DFT results

compound, system, method, remark, NQCC C_Q for ¹⁷O [MHz], asymmetry parameter of the nuclear quadrupole interaction
a-InGaZnO₄ obtained at a quenching rate of 3 K ps⁻¹, "O atom (bonded to 1 In, 2 Ga and 1 Zn; 3.77 Å from the defect) at an O vacancy holding two H (charge 0; as two H on metals; the missing O was bonded to 3 Ga; nearest metals Ga at 1.6 Å, Ga at 2.1 Å, Ga at 2.8 Å, Ga at 2.9 Å and Zn at 3.3 Å)", r2SCAN meta-GGA, such values missed their lab check; a learned potential made the glass; includes a lasting rearrangement of the glass, -2.48, 0.72